First-principles data

## amorphous In-Ga-Zn oxide (In:Ga:Zn = 2:3:1), O atom (bonded to 3 In and 1 Ga; to 2 In and 1 Ga without the defect; 3.34 Å from the defect) at interstitial H (charge -1; as a hydroxyl; nearest metals Ga at 2.3 Å, In at 2.8 Å, In at 2.8 Å, In at 2.9 Å and Ga at 2.9 Å)
DFT (r2SCAN) results
remark: such values missed their lab check; a learned potential made the glass; metals trap two of the electrons, and in HSE06 such forms are almost never as stable as charge +1; includes a lasting rearrangement of the glass
¹⁷O quadrupole coupling constant (C_Q): 2.14 MHz
asymmetry parameter of the nuclear quadrupole interaction: 0.66